r²SCAN run on ScTi(BO3)2 (211) surface (P-1) finished: surface energy σ = 0.9 J m⁻²
r²SCAN run on CaBi3O6 (10-11) surface (R-3) (remark: perhaps lowered by a distortion) finished: surface energy σ = 0.3 J m⁻²
r²SCAN run on Ge4Se (100) surface (Immm) finished: surface energy σ = 0.5 J m⁻²
PBEsol run on VCoB (20-21) surface (P-62m) finished: surface energy σ = 3.3 J m⁻²
r²SCAN run on Co4Al2O9 (P-3c1), (01-13) surface, no spin (remark: may be polar) finished: surface energy σ = 2.3 J m⁻²
r²SCAN run on KIrO2 (10-17) surface (R-3m) finished: surface energy σ = 1.0 J m⁻²
r²SCAN+rVV10 run on LiGaGe2Si5As2 (0001) surface (P3m1) finished: surface energy σ = 0.4 J m⁻²
r²SCAN run on Ba3CaMg5Bi6 (Cm), (11-1) surface finished: surface energy σ = 0.5 J m⁻²
r²SCAN+rVV10 run on ordered In0.8Ga0.2N (001) surface (P21) finished: surface energy σ = 1.8 J m⁻²
r²SCAN+rVV10 run on pyrite-type CdSe2 (201) surface finished: surface energy σ = 0.6 J m⁻²
r²SCAN run on LiInSn2 (112) surface (P4/mmm) finished: surface energy σ = 0.4 J m⁻²
r²SCAN+rVV10 run on InSb3O6 (111) surface (Ia-3) (remark: perhaps lowered by a distortion) finished: surface energy σ = 0.1 J m⁻²
r²SCAN run on Zr6ON2 (Pnnm), (103) surface finished: surface energy σ = 2.0 J m⁻²
r²SCAN run on LiNbO3-type NiTiO3 (11-26) surface (remark: may be polar) finished: surface energy σ = 1.5 J m⁻²
PBEsol run on Li2In3Ge3 (021) surface (Imm2) finished: surface energy σ = 0.7 J m⁻²
r²SCAN run on ordered Hg0.5Cd0.5Te (100) surface (I-42d) finished: surface energy σ = 0.2 J m⁻²